Task: estimate the DFT (r2SCAN) result for SnAuPt6 (space group P4/mmm, No. 123).
Answer: EFG tensor eigenvalue Vzz for Sn -2.60 ×10²¹ V/m² and EFG asymmetry parameter η at the Sn site 0.00

Q: What does DFT (r2SCAN) give for GaPt2Ca2 (space group Immm, No. 71)?
A: The real relative permittivity (n² − k²) at 633 nm is -0.40 and the imaginary part of the dielectric constant at a wavelength of 633 nm is 7.3.